First-principles data

Crystal & Space group & Case & Method & Remark & Result \\
\hline
H–Si(100)(2×1) with one Si–H bond per dimer atom & - & C atom (in C10H10Ni; bonded to H, 2 C and Ni; one of 8 alike) of reacted NiCp2 (inserted into a surface Si-Si bond), surface coverage 0.85 nm⁻² & HSE06 ΔSCF on r²SCAN+rVV10 geometries & not checked against measurements; other products may be lower & core-level C 1s binding-energy shift (relative to C bonded to 4 H in gaseous CH4) -1.56 eV \\
amorphous SiO2 with 4.1 OH/nm² & - & reaction O-H* + MoO2Cl2 → O-MoO2Cl* + HCl at a full inhibitor layer of dichlorodimethylsilane (bound by SiMe2Cl2 + H* → SiC2H6Cl* + HCl; 2.8 per nm²), 10 Pa gas pressure, 1.45 nm² cell & transition-state theory on HSE06-D3(BJ)//r²SCAN+rVV10 & not checked against measurements; one patch of a glass that a learned potential made; the slab has a lower form; with estimated vibrations & log10 of the net rate per site in s⁻¹, ignoring competing reactions (250 °C) -4.6; log10 of the net rate per site in s⁻¹, ignoring competing reactions (400 °C) -3.7; log10 of the net rate per site in s⁻¹, ignoring competing reactions (550 °C) -3.1 \\
low-density amorphous InGaZnO4 (4.75 g/cm³) & - & O atom (bonded to 1 In and 2 Zn at 1.85 to 2.07 Å), melt-quench model no. 3, without defects & LAK on r²SCAN geometries & such values missed their lab check; a learned potential made the glass & quadrupole coupling C_Q of ¹⁷O 4.51 MHz \\
O-covered Mo(110) (0.50 ML, threefold sites, 2×1) & - & C atom (bonded to 2 H, C and S) of intact adsorbed HexSH, surface coverage 0.89 nm⁻² & r²SCAN ΔSCF on r²SCAN+rVV10 geometries & its lab check passed, but had no case like this; at best metastable, as a reacted form is lower & core-level C 1s binding energy (from the Fermi level, calibrated to one measured line) 285.15 eV \\
hydroxylated monoclinic HfO2(-111) surface (2.3 terminal OH/nm², 2.3 bridging OH/nm²) & - & surface O atom (bonded to Hf, and to Si of the adsorbate; accepting an H bond from O; level with the adsorbate-free surface's top heavy atom) beside the adsorbed product of the step O-H* + Si(OEt)4 → O-Si(OEt)3* + EtOH, surface coverage 0.76 nm⁻² & PBEsol ΔSCF on r²SCAN+rVV10 geometries & its lab check passed, but had no case like this; the product may have lower forms & core-level O 1s binding energy (from the vacuum level of the adsorbate-free surface, calibrated to one measured line) 535.29 eV; core-level O 1s binding-energy shift (relative to the substrate's own line) -0.05 eV \\
CHCHCHC* + O* → CCHCHC* + OH* on Ru(10-11) & - & - & harmonic transition-state theory on r²SCAN+rVV10//rev-vdW-DF2 & the same calculation in rev-vdW-DF2 missed its lab check on barriers & log10 of the forward rate constant in s⁻¹ (200 °C, per site at unit coverages) -1.4; log10 of the forward rate constant in s⁻¹ (300 °C, per site at unit coverages) 1.2; log10 of the forward rate constant in s⁻¹ (400 °C, per site at unit coverages) 3.0; log10 of the backward rate constant in s⁻¹ (300 °C, per site at unit coverages) 1.7 \\
cubic indium phosphide & F-43m & W incorporated on the In sublattice (WIn), charge state +1, 2 unpaired electrons, free-carrier scattering neglected, defect concentration 1 × 10²⁰ cm⁻³ & PBEsol (partly with r²SCAN force constants) + T-matrix and Boltzmann transport & the same calculation in r2SCAN missed its lab check on dopants that give free carriers; the defect's scattering is probably a little low; leaves out scattering by the defect's spin or reorientation & lattice thermal conductivity at 300 K (with only the defect's force-constant change) 27.7 W/(m K) \\